Simulation summary

crystal & symmetry & system & method & remark & result & observed \\
\hline
alpha-hafnium & - & - & PBE & - & density of electronic states g(E) within roughly 0.2 eV on either side of the Fermi level 0.794 states/eV per atom; Fermi velocity averaged over the Fermi surface 3.986 10⁵ m/s; Drude plasma energy ħω_p averaged over directions 4.164 eV; ab-plane unscreened plasma frequency 4.091 eV; bare c-axis plasma frequency ω$_{p}$,c 4.307 eV; orientationally averaged ρλ figure of merit 13.83 10⁻¹⁶ Ω m² & - \\
tetragonal NaBiTe$_{2}$ & P4/mmm, #123 & - & PBEsol & - & density of electronic states g(E) within roughly 0.2 eV on either side of the Fermi level 0.230 states/eV per atom & - \\
rock-salt ScN & Fm-3m & -0.8% uniaxial strain along [110] & PBE & - & density of electronic states g(E) within roughly 0.2 eV on either side of the Fermi level 0.022 states/eV per atom; strain energy 0.937 meV/atom; stress along the uniaxial loading direction (positive for tension) -3.070 GPa & - \\
HfCrN2 & P3m1 & on the lattice of HfWN2 & PBEsol & - & density of electronic states g(E) within roughly 0.2 eV on either side of the Fermi level 0.720 states/eV per atom; Fermi velocity averaged over the Fermi surface 2.534 10⁵ m/s; spin polarization P close to the Fermi level -32.62 %; maximum local spin moment 1.915 Bohr magnetons & - \\
hexagonal titanium aluminide & P$\bar{6}$m2, #187 & - & r2SCAN & - & density of electronic states g(E) within roughly 0.2 eV on either side of the Fermi level 0.774 states/eV per atom; Fermi velocity averaged over the Fermi surface 3.958 10⁵ m/s; spin polarization P close to the Fermi level -31.37 %; maximum local spin moment 0.419 Bohr magnetons & - \\
tetragonal BaFe2As2 & I4/mmm & - & PBEsol & doubtful & density of electronic states g(E) within roughly 0.2 eV on either side of the Fermi level 0.672 states/eV per atom & - \\
cubic thorium hexaboride & Pm$\bar{3}$m, #221 & under biaxial strain of -1.6% in the (001) plane & optB86b-vdW & - & density of electronic states g(E) within roughly 0.2 eV on either side of the Fermi level 0.220 states/eV per atom & - \\
trigonal Cu$_{2}$AsCl & P3m1, #156 & - & PBE & - & density of electronic states g(E) within roughly 0.2 eV on either side of the Fermi level 0.386 states/eV per atom; Fermi velocity averaged over the Fermi surface 4.794 10⁵ m/s & - \\
tetragonal ZrNbN$_{2}$ & P4/mmm, #123 & under biaxial strain of +1.2% in the (001) plane & PW91 & - & density of electronic states g(E) within roughly 0.2 eV on either side of the Fermi level 0.472 states/eV per atom; mean in-plane normal stress in the tension-positive convention 6.970 GPa & - \\
trigonal CoAgAl & P3m1, #156 & ε$_{biax}$ = +2.4% in the (0001) plane, all other strains zero & PBE & - & density of electronic states g(E) within roughly 0.2 eV on either side of the Fermi level 0.756 states/eV per atom; Fermi velocity averaged over the Fermi surface 3.126 10⁵ m/s; spin polarization P close to the Fermi level -46.72 %; maximum local spin moment 1.170 Bohr magnetons; strain energy 13.06 meV/atom; mean in-plane normal stress in the tension-positive convention 5.779 GPa & - \\
SnSi2 & P6/mmm & - & PBEsol & - & density of electronic states g(E) within roughly 0.2 eV on either side of the Fermi level 0.554 states/eV per atom; Fermi velocity averaged over the Fermi surface 11.08 10⁵ m/s & - \\
orthorhombic ZrTiGe$_{2}$ & Pmmn, #59 & P = 6 GPa & PBE & - & density of electronic states g(E) within roughly 0.2 eV on either side of the Fermi level 0.373 states/eV per atom & - \\
cubic NaSnNbBiO$_{6}$ & F$\bar{4}$3m, #216 & - & PBEsol & - & density of electronic states g(E) within roughly 0.2 eV on either side of the Fermi level 0.177 states/eV per atom & - \\
cubic TaNbV$_{4}$ & F$\bar{4}$3m, #216 & - & LDA & - & density of electronic states g(E) within roughly 0.2 eV on either side of the Fermi level 1.485 states/eV per atom & - \\
rock-salt SiC & Fm-3m & - & WC & - & density of electronic states g(E) within roughly 0.2 eV on either side of the Fermi level 0.136 states/eV per atom & - \\
V3Pb & P63/mmc & on the lattice of V3Sn & PBEsol & - & density of electronic states g(E) within roughly 0.2 eV on either side of the Fermi level 1.338 states/eV per atom & - \\
PbBi5 & P-62m & at 4.5 GPa & PBE+D3 & doubtful & density of electronic states g(E) within roughly 0.2 eV on either side of the Fermi level 0.523 states/eV per atom & - \\
W3Mo & Pm-3m & - & r2SCAN & - & density of electronic states g(E) within roughly 0.2 eV on either side of the Fermi level 1.171 states/eV per atom; Fermi velocity averaged over the Fermi surface 3.964 10⁵ m/s & - \\
tetragonal LaNi$_{2}$P$_{2}$ & I4/mmm, #139 & - & PBE & - & density of electronic states g(E) within roughly 0.2 eV on either side of the Fermi level 0.365 states/eV per atom & - \\
cubic platinum silicide & F$\bar{4}$3m, #216 & - & PBE & - & density of electronic states g(E) within roughly 0.2 eV on either side of the Fermi level 0.411 states/eV per atom; Fermi velocity averaged over the Fermi surface 9.464 10⁵ m/s; polycrystalline shear modulus in the Voigt-Reuss-Hill approximation 3.10 GPa; Young's modulus (Voigt–Reuss–Hill average) 9.24 GPa; relative energy E$_{rel}$ (reference: Pnma structure) 261.7 meV/atom & - \\
rhombohedral BAlSb$_{2}$ & R3m, #160 & under biaxial strain of -1% in the (0001) plane & vdW-DF-C09 & - & density of electronic states g(E) within roughly 0.2 eV on either side of the Fermi level 0.056 states/eV per atom; strain energy 2.126 meV/atom; mean in-plane normal stress in the tension-positive convention -1.382 GPa & - \\
fcc lanthanum & - & - & PBE & - & density of electronic states g(E) within roughly 0.2 eV on either side of the Fermi level 1.938 states/eV per atom; Fermi velocity averaged over the Fermi surface 3.950 10⁵ m/s; polycrystalline shear modulus in the Voigt-Reuss-Hill approximation 15.30 GPa; Young's modulus (Voigt–Reuss–Hill average) 38.15 GPa; C$_{11}$ 38.64 GPa; C$_{12}$ 18.29 GPa & C11 = 34.5 GPa (fcc, single crystal, 298 K, metastable fcc phase), C12 = 20.4 GPa (fcc, single crystal, 298 K, metastable fcc phase); La (P63/mmc): Young's modulus = 39 GPa (polycrystal, 298 K, as-cast ingot with voids and Si impurity, tensile test); La (dhcp, P63/mmc): shear modulus = 14.9 GPa \\
tetragonal YReSi & P4/nmm, #129 & cell parameters taken from YMnSi & PBEsol & - & density of electronic states g(E) within roughly 0.2 eV on either side of the Fermi level 0.788 states/eV per atom & - \\
Re2SSeTe2 & No. 156 & keeping the W2SSeTe2 lattice & TPSS & - & density of electronic states g(E) within roughly 0.2 eV on either side of the Fermi level 0.985 states/eV per atom & - \\
C11b Cr2Al & I4/mmm & - & PBEsol & - & density of electronic states g(E) within roughly 0.2 eV on either side of the Fermi level 0.852 states/eV per atom; Fermi velocity averaged over the Fermi surface 2.699 10⁵ m/s & - \\
tetragonal SmRh$_{2}$InBi & I4mm, #107 & - & PBEsol & - & density of electronic states g(E) within roughly 0.2 eV on either side of the Fermi level 2.143 states/eV per atom; spin polarization P close to the Fermi level 78.41 %; maximum local spin moment 5.502 Bohr magnetons & - \\
cubic RbBi$_{2}$ & Fd$\bar{3}$m, #227 & - & LDA & doubtful & density of electronic states g(E) within roughly 0.2 eV on either side of the Fermi level 0.649 states/eV per atom & - \\
LiIrGa2 & Fm-3m & +3% biaxial strain in the (001) plane, other dimensions held & PBEsol & - & density of electronic states g(E) within roughly 0.2 eV on either side of the Fermi level 0.427 states/eV per atom; Fermi velocity averaged over the Fermi surface 7.618 10⁵ m/s; strain energy 20.38 meV/atom; mean in-plane normal stress in the tension-positive convention 7.468 GPa & - \\
hexagonal close-packed zirconium & - & - & revPBE & - & density of electronic states g(E) within roughly 0.2 eV on either side of the Fermi level 1.005 states/eV per atom & - \\
Pb2Ge2Se3Te3 & Cm & +1.5% uniaxial strain along [010] & LDA & - & density of electronic states g(E) within roughly 0.2 eV on either side of the Fermi level 0.501 states/eV per atom; strain energy 0.803 meV/atom; stress along the uniaxial loading direction (positive for tension) 0.630 GPa & - \\
hexagonal PdPtP & P$\bar{6}$2m, #189 & cell parameters taken from PdNiP & PBEsol & - & density of electronic states g(E) within roughly 0.2 eV on either side of the Fermi level 0.501 states/eV per atom & - \\
AuPd3In4 & P3m1 & - & LDA & - & density of electronic states g(E) within roughly 0.2 eV on either side of the Fermi level 0.420 states/eV per atom & - \\